tetragonal ZrCs<sub>2</sub>Br<sub>5</sub>I (I4mm) / DD-RSH-CAM / calculated band gap 4.92 eV